gas-phase dissociative ionization e⁻ + PMe2(tBu) → PMe(tBu) + CH3⁺ + 2 e⁻ / CCSD(T)//ωB97X-D3(BJ) (remark: not checked against measurements) / thermochemical threshold energy at 0 K: 12.92 eV
gas-phase dissociative ionization e⁻ + Se(NH2)(NEt2) → Se(NEt2) + NH2⁺ + 2 e⁻ / CCSD(T)//ωB97X-D3(BJ) (remark: not checked against measurements) / thermochemical threshold energy at 0 K: 13.33 eV
gas-phase dissociative electron attachment e⁻ + ScH(OiPr)2 → ScH(OiPr) + OiPr⁻ / PBE0-D3(BJ)//ωB97X-D3(BJ) (remark: not checked against measurements) / thermochemical threshold energy at 0 K: 3.30 eV
the gas-phase ion-pair formation e⁻ + MgCpCl → MgCl⁺ + Cp⁻ + e⁻ / ωB97M-V//ωB97X-D3(BJ) (remark: not checked against measurements) / thermochemical threshold energy at 0 K: 9.48 eV
gas-phase dissociative ionization e⁻ + VHEt3 → VHEt2⁺ (rearranged) + C2H5 + 2 e⁻ / r²SCAN-D4//ωB97X-D3(BJ) (remark: not checked against measurements; a ground state's spin is unsure) / thermochemical threshold energy at 0 K: 8.53 eV
gas-phase ion-pair formation e⁻ + Nb(SiMe3)F4 → Nb(SiMe3)F3⁺ (rearranged) + F⁻ + e⁻ / PBE0-D3(BJ)//ωB97X-D3(BJ) (remark: not checked against measurements; a ground state's spin is unsure) / thermochemical threshold energy at 0 K: 9.11 eV
the gas-phase dissociative ionization e⁻ + ScH(iPr)2 → ScH(iPr)⁺ + iPr + 2 e⁻ / r²SCAN-D4//ωB97X-D3(BJ) (remark: not checked against measurements) / thermochemical threshold energy at 0 K: 8.14 eV
gas-phase dissociative electron attachment e⁻ + SnCl2(OiPr) → SnCl(OiPr)⁻ + Cl / CCSD(T)//ωB97X-D3(BJ) (remark: not checked against measurements) / thermochemical threshold energy at 0 K: 0.63 eV
gas-phase dissociative ionization e⁻ + HNsBu2 → CH3CH2CH(CH3)NHC(CH3)CH2CH3 + H⁺ + 2 e⁻, parent molecule: di-sec-butylamine / CCSD(T)//ωB97X-D3(BJ) / thermochemical threshold energy at 0 K: 17.45 eV
gas-phase dissociative electron attachment e⁻ + In(iPr)2 → In(iPr) + iPr⁻ / CCSD(T)//ωB97X-D3(BJ) (remark: not checked against measurements) / thermochemical threshold energy at 0 K: 1.01 eV
gas-phase dissociative ionization e⁻ + ZrPh(OMe)3 → ZrPh(OMe)2⁺ (rearranged) + OCH3 + 2 e⁻ / ωB97M-V//ωB97X-D3(BJ) (remark: not checked against measurements) / thermochemical threshold energy at 0 K: 10.63 eV
gas-phase ion-pair formation e⁻ + Ti(NH2)2(NMe2) → Ti(NH2)2⁻ + NMe2⁺ (rearranged) + e⁻ / r²SCAN-D4//ωB97X-D3(BJ) (remark: not checked against measurements) / thermochemical threshold energy at 0 K: 9.23 eV